Simulation summary

Within B2GP-PLYP-D3(BJ)//ωB97X-D3(BJ), the gas-phase dissociative electron attachment e⁻ + MgH(NEtMe) → Mg(NEtMe) + H⁻ (remark: not checked against measurements) is found to have a 0 K thermochemical threshold energy of 2.37 eV. Within PBE0-D3(BJ)//ωB97X-D3(BJ), the gas-phase dissociative ionization e⁻ + Rh(Me-amd)(cod) → Rh(cod) + Me-amd⁺ (rearranged) + 2 e⁻ (Me-amd: N,N'-dimethylacetamidinato, cod: 1,5-cyclooctadiene) (remark: not checked against measurements) is found to have a 0 K thermochemical threshold energy of 11.93 eV. the gas-phase ion-pair formation e⁻ + MoCl5(NHMe) → MoCl4(NHMe)⁺ + Cl⁻ + e⁻ was studied in PBE0-D3(BJ)//ωB97X-D3(BJ) (remark: not checked against measurements), where its 0 K thermochemical threshold energy equals 6.45 eV. the gas-phase dissociative electron attachment e⁻ + SiMe2Cl → SiMe2 + Cl⁻ was studied in B2GP-PLYP-D3(BJ)//ωB97X-D3(BJ) (remark: not checked against measurements), where its 0 K thermochemical threshold energy equals 0.31 eV.